Calculated properties

compound	system	theory	remark	result
MoCl<sub>5</sub>* → MoCl<sub>4</sub>* + Cl* on Mo(110) precovered with 7.1 CH<sub>3</sub>/nm²	surface cell area 1.12 nm²	rev-vdW-DF2	this method missed its lab check on clean surfaces' barriers; the layer rearranges into a higher form than its reference, and a lower one may exist	activation energy from the adsorbed reactant 0.43 eV; apparent activation energy relative to the gas-phase reactant -1.67 eV
elementary step CH<sub>3</sub>CH* + * → CH<sub>2</sub>CH* + H* on Rh(211)	-	optB88-vdW//rev-vdW-DF2	the same calculation in rev-vdW-DF2 missed its lab check	activation energy from the adsorbed reactant 0.43 eV
F loss from MoF<sub>2</sub>* to give MoF* and F* on the Si-terminated (10-11) facet of hexagonal-phase MoSi<sub>2</sub>	-	rev-vdW-DF2	this method missed its lab check; the saddle has no imaginary mode on a rigid slab; the surface itself rearranges; the saddle is mainly another motion than the bond's breaking	activation energy from the adsorbed reactant 0.43 eV
scission of TiF<sub>2</sub>* into TiF* and F* on γ-TiAl(110) terminated by Al	-	RPBE//rev-vdW-DF2	may include the slab's own magnetism	activation energy from the adsorbed reactant 1.11 eV
MoCl<sub>3</sub>(ad) → MoCl<sub>2</sub>(ad) + Cl(ad) on β-Mo<sub>2</sub>N(001) (Mo/N-terminated)	-	RPBE//rev-vdW-DF2	the top lies below the separated reactants or products	activation energy from the adsorbed reactant -0.01 eV
reaction H2* → 2 H* on Ir(111) precovered with 2.5 (MeCp) per nm²	surface cell area 1.61 nm²	r2SCAN+rVV10//rev-vdW-DF2	the same calculation in rev-vdW-DF2 missed its lab check on clean surfaces' barriers; the saddle is mainly another motion than the bond's breaking	activation energy from the adsorbed reactant 0.26 eV; reverse activation energy relative to the separately adsorbed products 1.34 eV; apparent activation energy relative to the gas-phase reactant 0.19 eV
the reaction SiH3N(CH3)2* → SiH2N(CH3)2* + H* on Si-terminated C54-TiSi2(111)	-	RPBE//rev-vdW-DF2	-	activation energy from the adsorbed reactant 0.01 eV; apparent activation energy relative to the gas-phase reactant 0.00 eV
on-surface decomposition Al(N(CH<sub>3</sub>)<sub>3</sub>)* → Al* + N(CH<sub>3</sub>)<sub>3</sub>* over Al/Ni-terminated NiAl(110)	-	r2SCAN+rVV10//rev-vdW-DF2	the same calculation in rev-vdW-DF2 missed its lab check	activation energy from the adsorbed reactant 1.28 eV